Computed values

Compound & Symmetry & System & Theory & Result & experiment \\
\hline
Cd$_2$SeTe & #156 & - & GGA-PBE & density 5.416 g/cm³; average nearest-neighbour interatomic distance 2.734 Å; a 4.536 Å; unit-cell parameter c 7.424 Å; shortest Cd nearest-neighbor distance 2.686 Å & - \\
NaLaZr$_2$O$_6$ & #38 & - & GGA-PBE & density 5.096 g/cm³; average nearest-neighbour interatomic distance 2.137 Å; a 8.351 Å; cell parameter along the b axis 5.811 Å; unit-cell parameter c 5.914 Å; mean bond length between the Na site and its 20 nearest neighbours 3.283 Å & - \\
alpha-CsPbI3 & Pm-3m & - & r²SCAN & density 4.679 g/cm³; average nearest-neighbour interatomic distance 3.437 Å; a 6.348 Å; mean bond length between the I site and its 2 nearest neighbours 3.174 Å & a = 6.289 Å (cubic perovskite) \\
KSrHfBiO$_6$ & #216 & biaxially strained by +1.5% in the (001) plane & GGA-PBEsol & density 7.008 g/cm³; average nearest-neighbour interatomic distance 2.241 Å; shortest Bi–neighbor distance in the first coordination shell 2.064 Å; distance from bismuth to the furthest atom in its first coordination sphere 2.109 Å; ε$_⊥$ (normal to the (001) plane) -0.572 % & - \\